DFT results

Pd3Mo(10-10) surface in #166, 7.9 Å film / PET-MAD-S 1.6 (machine-learned potential) / surface energy per unit area 2.01 J m-2